Computed values

Calculations on a neutral Ag-on-Al antisite in Ag2Zn5Al (I4/mmm) (32-atom cell) with DFT-r2SCAN yield a mean outward NN displacement Δr around the defect of 0.023 Å and a largest atomic shift in the host crystal of 0.061 Å.
With DFT-r2SCAN, we obtain for a Sb-for-Ta substitution in orthorhombic Ta2O5 (Pmmn, orthorhombic) (6.25% Sb) a theoretical largest gap near E_F of 2.823 eV and a theoretical HOMO-LUMO energy gap ΔE_HL of 2.823 eV. When undoped Ta2O5 (phase not stated) is measured, the band gap is 3.9 eV.
With rSCAN, we obtain for KNaTa2O6 (P4/mmm) (remark: doubtful) a harmonic mean of the directional hole effective masses of 1.529 m_e.
With BEEF-vdW, we obtain for the (11-20) surface of Ba2AuP (R3m) (11.4 Å film) a CBM depth below vacuum of 2.4 eV.
With DFT-r2SCAN, we obtain for orthorhombic ordered PbS0.5Se0.5 (Pmn21, orthorhombic) an atomic volume of 28 Å³/atom.
Calculations on the tetragonal InAl2P2As (100) surface (I-4m2, tetragonal) (4.0 Å film) with DFT-HSE06 yield a theoretical electronic band gap of 2.7 eV.
Calculations on a W-for-vanadium substitution in rhombohedral VAl2B2O7 (R32, rhombohedral) (1 in 4) with DFT-r2SCAN yield a substitution energy E_sub of 6.1 eV.
Calculations on the tetragonal Fe2RhAu (100) surface (I4/mmm, tetragonal) (5.7 Å film) with AM05 yield an electronic DOS in a window of about ±0.2 eV centered on the Fermi energy of 0.832 states/eV per atom, a spin polarisation near the Fermi level of -57.97 % and a max. atomic spin moment m_s of 3.138 μB.